First-principles data

monoclinic InGaZnO4 (P2/m), Li–H complex (Li_Zn–H_i), Ga and Zn ordered in rows, charge +1, spin 1/2, about C1 symmetry, nucleus: O with 2 Ga at 1.97 to 1.98 Å and 1 Li at 2.01 Å, with the most spin | r²SCAN on HSE06 geometries (remark: in a test radical the isotropic part was over 25% off the all-electron value) | isotropic ¹⁷O hyperfine coupling a -72.2 MHz | axial ¹⁷O hyperfine coupling b (A∥ = a + 2b) -89.2 MHz
hexagonal La2O3 (P-3m1), vacancy–H complex (V_O–H_i), charge -2, spin 3/2, on the O site with 4 La at a mean 2.39 Å, about C3v symmetry, nucleus: O with 6 La at 2.68 to 2.83 Å, 6.52 Å from the atom with the most spin, mean of 3 alike | PBEsol on HSE06 geometries (remark: the ground state is unsure) | isotropic ¹⁷O hyperfine coupling a -2.05 MHz | axial ¹⁷O hyperfine coupling b (A∥ = a + 2b) -0.33 MHz | quadrupole coupling eQVzz/h of ¹⁷O 0.52 MHz | net spin on the atom (in its Voronoi cell) 0.011 electrons
monoclinic HfO2 (P21/c), Ni interstitial defect (Ni_i), charge +3, spin 1/2, about C1 symmetry, nucleus: O with 1 Ni at 1.83 Å and 3 Hf at 2.18 to 2.28 Å, 1.83 Å from the atom with the most spin | DD-PBE0 on HSE06 geometries | isotropic ¹⁷O hyperfine coupling a -4.32 MHz | axial ¹⁷O hyperfine coupling b (A∥ = a + 2b) 3.35 MHz | quadrupole coupling eQVzz/h of ¹⁷O -6.32 MHz | net spin on the atom (in its Voronoi cell) -0.022 electrons
alpha-quartz SiO2 (P3221), Fe on Si's site, charge -2, spin 2, about C2 symmetry, nucleus: O with 2 Si at 1.60 to 1.61 Å, 3.54 Å from the atom with the most spin, mean of 2 alike | r²SCAN on HSE06 geometries (remark: in a test radical the isotropic part was over 25% off the all-electron value) | isotropic ¹⁷O hyperfine coupling a -0.04 MHz | axial ¹⁷O hyperfine coupling b (A∥ = a + 2b) -0.24 MHz
alpha-Al2O3, vacancy on the Al sublattice (V_Al), charge +2, spin 3/2, about C1 symmetry, nucleus: O with 4 Al at 1.88 to 2.04 Å, 5.12 Å from the atom with the most spin | r²SCAN on HSE06 geometries (remark: a lower, rearranged state exists; the state is in doubt; in a test radical the isotropic part was over 25% off the all-electron value) | isotropic ¹⁷O hyperfine coupling a -11.7 MHz | axial ¹⁷O hyperfine coupling b (A∥ = a + 2b) -11.1 MHz
beta-Ga2O3 (C2/m), N replacing O (N_O), charge 0, spin 1/2, on the O site with 3 Ga at a mean 1.87 Å, about Cs symmetry, nucleus: O with 3 Ga at 1.85 to 1.96 Å, 2.68 Å from the atom with the most spin | PBEsol on HSE06 geometries | isotropic ¹⁷O hyperfine coupling a -17.6 MHz | axial ¹⁷O hyperfine coupling b (A∥ = a + 2b) -13.3 MHz | quadrupole coupling eQVzz/h of ¹⁷O 5.04 MHz | net spin on the atom (in its Voronoi cell) 0.081 electrons
Si2N2O (Cmc21), O on N's site, charge -2, spin 1/2, about C1 symmetry, nucleus: O with 3 Si at 1.75 to 1.88 Å, part of the defect, 1.78 Å from the atom with the most spin | HSE06 (remark: this charge is never the stable one) | isotropic ¹⁷O hyperfine coupling a -4.58 MHz | axial ¹⁷O hyperfine coupling b (A∥ = a + 2b) -9.71 MHz | quadrupole coupling eQVzz/h of ¹⁷O -2.14 MHz | field-gradient asymmetry η 0.77 | net spin on the atom (in its Voronoi cell) 0.059 electrons | net s spin on the atom (in its PAW sphere) 0.001 electrons
ZnO, vacancy–H complex (V_Zn–H_i), charge 0, spin 1/2, about C1 symmetry, nucleus: O with 4 Zn at 1.95 to 1.99 Å, 3.02 Å from the atom with the most spin | HSE06 | isotropic ¹⁷O hyperfine coupling a -4.14 MHz | axial ¹⁷O hyperfine coupling b (A∥ = a + 2b) -6.36 MHz | quadrupole coupling eQVzz/h of ¹⁷O -0.69 MHz | field-gradient asymmetry η 0.35 | net spin on the atom (in its Voronoi cell) 0.034 electrons | net s spin on the atom (in its PAW sphere) 0.001 electrons
rutile TiO2 (P42/mnm), Mg replacing Ti (Mg_Ti), charge -1, spin 1/2, about Cs symmetry, nucleus: O with 3 Ti at 1.94 to 1.98 Å, 2.69 Å from the atom with the most spin, mean of 2 alike | DD-PBE0 on HSE06 geometries (remark: this charge is never the stable one) | isotropic ¹⁷O hyperfine coupling a -3.39 MHz | axial ¹⁷O hyperfine coupling b (A∥ = a + 2b) -4.91 MHz | quadrupole coupling eQVzz/h of ¹⁷O 1.54 MHz | net spin on the atom (in its Voronoi cell) 0.027 electrons
bixbyite In2O3 (Ia-3), Ge on In's site next to N on O's site, charge +3, spin 1/2, on the In site with 6 O at a mean 2.19 Å, about C1 symmetry, nucleus: O with 1 Ge at 1.93 Å and 3 In at 2.19 to 2.28 Å, 2.87 Å from the atom with the most spin | DD-PBE0 on HSE06 geometries | isotropic ¹⁷O hyperfine coupling a -6.24 MHz | axial ¹⁷O hyperfine coupling b (A∥ = a + 2b) -3.14 MHz | quadrupole coupling eQVzz/h of ¹⁷O -3.44 MHz | net spin on the atom (in its Voronoi cell) 0.017 electrons
monoclinic ZrO2, vacancy on the O sublattice (V_O), charge -1, spin 1/2, on the O site with 4 Zr at a mean 2.21 Å, about C1 symmetry, nucleus: O with 3 Zr at 2.05 to 2.14 Å, 5.2 Å from the atom with the most spin | r²SCAN on HSE06 geometries (remark: in a test radical the isotropic part was over 25% off the all-electron value) | isotropic ¹⁷O hyperfine coupling a -6.42 MHz | axial ¹⁷O hyperfine coupling b (A∥ = a + 2b) -0.62 MHz
monoclinic HfZrO4 (Pc), H interstitial defect (H_i), polar orthorhombic phase, Hf and Zr in alternate (001) planes, charge 0, spin 1/2, about C1 symmetry, nucleus: O with 1 H at 1.01 Å, 2 Hf at 2.14 to 2.31 Å and 1 Zr at 2.27 Å, 3.39 Å from the atom with the most spin | HSE06 (remark: this charge is never the stable one) | isotropic ¹⁷O hyperfine coupling a -83.9 MHz | axial ¹⁷O hyperfine coupling b (A∥ = a + 2b) -10.8 MHz | quadrupole coupling eQVzz/h of ¹⁷O -5.84 MHz | field-gradient asymmetry η 0.17 | net spin on the atom (in its Voronoi cell) 0.068 electrons | net s spin on the atom (in its PAW sphere) 0.009 electrons
MgO, C replacing O (C_O), charge +2, spin 1, about C2v symmetry, nucleus: O with 6 Mg at 2.08 to 2.14 Å, 3.27 Å from the atom with the most spin, mean of 4 alike | r²SCAN on HSE06 geometries (remark: this charge is never the stable one; in a test radical the isotropic part was over 25% off the all-electron value) | isotropic ¹⁷O hyperfine coupling a -1.56 MHz | axial ¹⁷O hyperfine coupling b (A∥ = a + 2b) -1.05 MHz
alpha-quartz GeO2 (P3121), vacancy–H complex (V_O–H_i), charge 0, spin 1/2, about C1 symmetry, nucleus: O with 2 Ge at 1.72 to 1.81 Å, 1.81 Å from the atom with the most spin | HSE06 (remark: this charge is never the stable one) | isotropic ¹⁷O hyperfine coupling a -37.7 MHz | axial ¹⁷O hyperfine coupling b (A∥ = a + 2b) -11.4 MHz | quadrupole coupling eQVzz/h of ¹⁷O -6.95 MHz | field-gradient asymmetry η 0.72 | net spin on the atom (in its Voronoi cell) 0.065 electrons | net s spin on the atom (in its PAW sphere) 0.005 electrons